Crystal; Case; Functional; Remark; ⁷³Ge isotropic HF parameter a [MHz]; ⁷³Ge anisotropic hf coupling A_aniso (A∥ = A_iso + 2A_aniso) [MHz]
germanium; complex formed by carbon on a lattice site and a vacancy, at the measured lattice, charge -2, spin 1, about Cs symmetry, nucleus: Ge with 3 Ge at 2.49 to 2.52 Å, 4.19 Å from the atom with the most spin, mean of 2 alike; PBEsol on HSE06 geometries; the isotropic part lacks core polarization; -66.6; -2.39
zinc-blende Si₀.₅Ge₀.₅; manganese replacing silicon, an ordered alloy, charge 0, spin 3/2, about C3v symmetry, nucleus: Ge with 4 Si at 2.40 to 2.41 Å, 6.05 Å from the atom with the most spin, mean of 6 alike; PBEsol on HSE06 geometries; "may be spin-contaminated; sensitive to the k-mesh; the isotropic part lacks core polarization"; 0.25; 0.29
tetragonal germania; rhodium replacing germanium, charge +1, spin 1, about D2h symmetry, nucleus: Ge with 6 O at 1.85 to 1.90 Å, 3.47 Å from the atom with the most spin, mean of 4 alike; DD-PBE0 on HSE06 geometries; the isotropic part lacks core polarization; 1.14; -0.08